Calculated properties

Crystal, Case, Method, Remark, Result
the gas-phase reaction Hf(N(CH3)2)3Cp + cyclo[OSiH2OSiH2] → Hf(OSiH2OSiH2N(CH3)2)(N(CH3)2)2Cp, second reactant: a molecular model of a siloxane ring of two Si; surface modeled: silica, PBE0-D3(BJ)//ωB97X-D3(BJ), not checked against measurements, enthalpy of the singlet transition state for step 2 of 2 relative to the separated reactants at 298 K -112.2 kJ/mol
gas-phase ligand exchange Cu(acac)2 + AlH(CH3)2 → CuH(acac) + Al(acac)(CH3)2, acac: acetylacetonate, PBE0-D3(BJ)//ωB97X-D3(BJ), not checked against measurements, "transition-state enthalpy at 298 K (relative to the separated reactants, doublet path, step 1 of 2) -103.8 kJ/mol"
Rh(CH2CHCH2)(CO)2 + BH3 → RhH(CO)2 + BH2CH2CHCH2 (gas-phase ligand exchange), -, PBE0-D3(BJ)//ωB97X-D3(BJ), not checked against measurements, enthalpy of the singlet transition state for step 2 of 2 relative to the separated reactants at 298 K -31.9 kJ/mol
gas-phase reaction Ru(cyclo[CHCHCHCHN])(EtCp) + Si(NH2)4 → Ru(EtCp)(NH2) + Si(NH2)3(cyclo[NCHCHCHCH]), second reactant: a molecular model of an amino group; surface modeled: silicon nitride, PW6B95-D3(BJ)//ωB97X-D3(BJ), not checked against measurements, enthalpy of the singlet transition state for step 1 of 2 relative to the separated reactants at 298 K 79.2 kJ/mol